Computed values

We ran rVV10 on monoclinic C<sub>2</sub>S<sub>3</sub>SeTa<sub>4</sub> (space group Pm, #6) and found that its calculated band gap is 0.00 eV.